compound  space group  system  functional  remark  result
SnSi₂O₆  C2/c, monoclinic  (110)-oriented surface, terminated by O over SnO, from the bulk band edges  HSE  -  ionization energy 8.57 eV
BaSbO₂Cl  Cmcm, orthorhombic  missing barium atom (VBa)  r²SCAN with HSE06 band edges  further charges may be stable  transition level above valence band (-1/-2) 1.24 eV; transition level below conduction band (-1/-2) 2.74 eV
B2 TiRu  Pm-3m, cubic  neutral missing titanium atom (VTi), Ti-rich conditions  r²SCAN  -  formation energy 3.96 eV
Zr₂Co₂In intermetallic  P4/mbm, tetragonal  Sn at infinite dilution  r²SCAN  it replaces In; with a chemical potential of -0.47 eV for the replaced atom  heat of solution from its element -0.82 eV
BeSnAsP  I2₁2₁2₁, orthorhombic  (010)-oriented surface, terminated by As over a half layer of P and Be₂Sn₂, from the bulk band edges  HSE  -  ionization energy 5.29 eV
niobium vanadium oxide (NbVO₄)  C2/m, monoclinic  (110)-oriented surface, terminated by O over O and V, from the bulk band edges  HSE  -  electron affinity 3.26 eV
ScRuPdGa intermetallic  F-43m, cubic  (111)-oriented surface, terminated by Pd over Ga and, on the other side, terminated by Sc over Ru  r²SCAN  -  mean surface energy 1.93 J/m²; mean tensile surface stress averaged over directions 2.8 N/m
NdBi2O4Br  P4/mmm  Mn on Nd's site  r²SCAN with HSE06 band edges  further charges may be stable  zero phonon line (electron capture at charge +3) 1.47 eV; relaxation energy (electron capture at charge +3) 0.84 eV; mean phonon energy (electron capture at charge +3) 58 meV; lower bound on the Huang Rhys factor (electron capture at charge +3) 14.5; classical barrier to nonradiative capture (electron capture at charge +3) 0.12 eV; emission peak if radiative (electron capture at charge +3) 0.63 eV